Computed values

Compound & Space group & Theory & dip position in the reflection spectrum [nm] & Reflectivity at the dip wavelength [%] \\
\hline
ScHfPTe & R3m & r2SCAN & 480 & 36 \\
Y$_{3}$Mo$_{2}$N$_{6}$ & No. 139 & r2SCAN & 630 & 19 \\
VCoIrAl & No. 216 & r2SCAN & 400 & 56 \\
MgZr$_{2}$In & No. 139 & r2SCAN & 580 & 47 \\
La6As2TeS3 & C2/m & r²SCAN+rVV10 & 680 & 8 \\
Ba$_{6}$Au$_{5}$As & No. 71 & r2SCAN & 410 & 21 \\
SmPdIn & No. 189 & r2SCAN & 420 & 42 \\
Zr$_{2}$Pd$_{2}$CuAgIn$_{2}$ & No. 115 & r2SCAN & 430 & 37 \\
CaMgPd$_{2}$Al$_{2}$ & No. 164 & r2SCAN & 450 & 31 \\
Sr2Ag4Ga3Sn & P-4m2 & r2SCAN & 390 & 39 \\
Mg2NiAg & P4/mmm & r2SCAN & 660 & 56 \\
LaAlSi2 & P-3m1 & r2SCAN & 540 & 43 \\
ZrRuRhIn & No. 216 & r2SCAN & 520 & 41 \\
U$_{2}$SbO$_{2}$ & No. 139 & r2SCAN & 480 & 28 \\
La$_{2}$PdPt & No. 166 & r2SCAN & 460 & 36 \\
V6MnSi & Pm-3 & r2SCAN & 420 & 55 \\
Ag2RhGa & P4/mmm & r2SCAN & 400 & 44 \\
YTa$_{2}$Fe$_{3}$ & No. 123 & r2SCAN & 460 & 50 \\
Sr$_{2}$AgIn$_{2}$ & No. 38 & r2SCAN & 520 & 43 \\
BaCuN & No. 15 & r2SCAN & 450 & 24 \\
Sc$_{3}$PdN & No. 221 & r2SCAN & 740 & 29 \\
BaInGe2 & Pnma & r2SCAN & 410 & 51 \\
YPd$_{4}$CuSn$_{2}$ & No. 166 & r2SCAN & 400 & 38 \\
YAu$_{8}$ & No. 139 & r2SCAN & 420 & 34 \\